Compound & Symmetry & System & Method & γ$_{surf}$ [J/m2] \\
\hline
(2 0 1)-oriented W$_7$Ti surface & P4/mmm & - & DFT-r2SCAN & 3.70 \\
(2 2 1)-oriented Ir$_3$ScB surface & Pm-3m & - & DFT-r2SCAN & 2.30 \\
Y8TiN6 & R-3 & (0001) surface & DFT-PBEsol & 1.11 \\
(11-20)-oriented AgMgY surface & P-62m & - & DFT-r2SCAN & 1.07 \\
A15 V3Si & Pm-3n & (321) surface & DFT-r2SCAN & 2.63 \\
(0 1 0)-oriented In$_3$SbTe$_3$ surface & Cm & - & r²SCAN+rVV10 & 0.44 \\
(11-26)-oriented Co$_9$ZrSc$_2$ surface & R-3m & - & DFT-r2SCAN & 2.16 \\
(1 1 0)-oriented PdRhB surface & Fdd2 & - & DFT-r2SCAN & 1.92 \\
orthorhombic cadmium sulphate & Cmcm, no. 63 & (111) surface plane & DFT-r2SCAN & 0.54 \\
(1 0 1)-oriented CuBaO$_2$ surface & Cmcm & - & DFT-r2SCAN & 0.59 \\
(10-10)-oriented hexagonal Mn$_3$Ge surface & - & - & DFT-r2SCAN & 1.14 \\
Li2MgF4 & P4122 & (100) surface & r²SCAN+rVV10 & 0.74 \\